First-principles data

| Formula | Space group | Theory | Energy relative to the rock-salt phase [meV atom⁻¹] |
|---|---|---|---|
| hexagonal cadmium telluride (CdTe) | P63/mmc | PBE+D4 | 71.39 |